Calculated properties

[HSE06] tellurium (R-3, rhombohedral): computed least direct gap = 1.02 eV, computed band gap with spin-orbit coupling = 0.84 eV, computed least direct gap with spin-orbit coupling = 0.89 eV; vs experiment: Te (P3121): band gap 0.34 eV (300 K); Te (hexagonal, P3121): band gap 0.33 eV
[HSE06] SrSnVO5 (C2/c): computed least direct gap = 2.86 eV, computed band gap with spin-orbit coupling = 2.77 eV
[r2SCAN+rVV10] BaGdAgS3 (Cmcm, orthorhombic): electron density of states mass = 0.83 m_e, effective density of conduction states at 300 K = 1.9e+19 per cm³, distance to the next conduction band of its spin = 0.28 eV, hole mass = 0.92 m_e, hole density of states mass = 0.96 m_e, effective density of valence states at 300 K = 2.4e+19 per cm³
[r2SCAN+rVV10] HgGe2Br4 (Cm, monoclinic): electron mass within layers = 0.50 m_e, electron density of states mass = 0.73 m_e, effective density of conduction states at 300 K = 1.6e+19 per cm³, distance to the next conduction band = 0.13 eV, hole mass = 1.9 m_e, hole mass within layers = 1.6 m_e
[r2SCAN] Ti3ZnIn2 (P4/mmm, tetragonal): volume = 17.9 Å³/atom
[r2SCAN] La6Sn3O2 (I4/mmm, tetragonal): computed band gap = 0.00 eV
[r2SCAN] Ni9AlGe2 (P4/mmm, tetragonal): quadrupole coupling size (Ge) = 1.73 MHz, highest NQR line (Ge) = 0.288 MHz
[r2SCAN+rVV10] Ca3Au2Sb2 (C2/m, monoclinic): states at Fermi level with spin-orbit coupling = 0.32 per eV per atom